Simulation summary

We ran r2SCAN+U on Tutton salt Cs2Fe(SO4)2·6H2O and found that its magnetisation μ_0M is 0.13 T.
When Lu2FeB6 (space group Pbam) is calculated with r2SCAN, the Lu-5d N(E_F) per eV per Lu atom is 0.22, the Lu-4f N(E_F) per eV per Lu atom is 0.005, the Fe-3d N(E_F) per eV per Fe atom is 0.50 and the B-2p N(E_F) per eV per B atom is 0.052.